Calculated properties

1. MgSc2Ir (P4/mmm, tetragonal): r2SCAN meta-GGA volume 20 Å3/atom
2. TiMoSe2Te2 (C2/m, monoclinic): vdW-DF2 volume 27 Å3/atom
3. Ti10TaNb (C2/m), +2.4% biaxial strain in the (001) plane: DFT (PBEsol) volume 17 Å3/atom
4. Cu3ZnAl2 (Imma, orthorhombic), -2.4% biaxial strain parallel to (001): r2SCAN meta-GGA volume 12 Å3/atom
5. Rb4NaH5 (R-3m, rhombohedral): SevenNet-0 (machine-learned potential) volume 25 Å3/atom
6. Na2LaSbTe3S (Pm, monoclinic): rVV10 volume 32 Å3/atom
7. YScCu2O4 (P-3m1, trigonal), -2.4% biaxial strain parallel to (0001): SevenNet-l3i5 (machine-learned potential) volume 14 Å3/atom
8. Ag2NiCuAl6 (Amm2): DFT (PBEsol) volume 15 Å3/atom
9. FeZn2InN (P4/mmm, tetragonal): HSE06 hybrid DFT (remark: not the ground state; doubtful) volume 15 Å3/atom
10. CaGe2P2 (R-3m, rhombohedral): DFT (PBEsol) volume 20 Å3/atom
11. Sr3IrO6 (Fm-3m, cubic): r²SCAN-L volume 15 Å3/atom
12. VNb2Si2C5 (P3m1, trigonal): vdW-DF2 volume 13 Å3/atom
13. Sc2Fe4SiGeC2 (Amm2, orthorhombic): r2SCAN meta-GGA volume 12 Å3/atom
14. Ag2PdF3Br (Amm2, orthorhombic): SevenNet-l3i5 (machine-learned potential) volume 19 Å3/atom
15. SnNi5 (P-62m, hexagonal): PET-OMat-S (machine-learned potential) volume 12 Å3/atom
16. InGaBi2 (I-42d, tetragonal), +2.4% biaxial strain parallel to (001): r2SCAN meta-GGA volume 36 Å3/atom
17. ZrTeSe4 (C2/m, monoclinic): DFT-LDA volume 26 Å3/atom
18. Li3VTe4 (P-43m, cubic): DFT (PBEsol) volume 34 Å3/atom
19. CuAgCdSiSe2Te2 (C2, monoclinic): r2SCAN meta-GGA volume 27 Å3/atom
20. Ba2OPo (P4/nmm, tetragonal): PET-MAD-S 1.6 (machine-learned potential) volume 33 Å3/atom
21. Ge2H4O2SSe (Pc, monoclinic), 1 GPa: r²SCAN+D3(BJ) volume 14 Å3/atom
22. BaMgIn3 (I-4m2, tetragonal), 2 GPa: r2SCAN meta-GGA volume 28 Å3/atom
23. HgMg4S5 (I-4, tetragonal), +1.5% strain applied along the [110] axis: r2SCAN meta-GGA volume 23 Å3/atom
24. ErRu2GeC (Cmcm, orthorhombic): PET-OMat-S (machine-learned potential) volume 16 Å3/atom